Crystal & Case & Functional & Remark & Integrated IR absorption intensity per cell, summed over both in-plane polarisations [km/mol] \\
\hline
OH-terminated α-cristobalite SiO2(101) with 4.9 single Si-OH groups per nm² & band of the N-H stretch of hydrogen-bonded NH2 bonded to Mo (one mode per cell) at the reacting site after the step O-MoOCl3* + NH3 → O-MoOCl2(NH2)* + HCl (earlier: MoOCl4 binds at O-H and loses Cl as HCl), simulation cell of 1.6 nm² & GGA-PBEsol & not checked against measurements; the product may have lower forms; rough, from few k-points & 1800 \\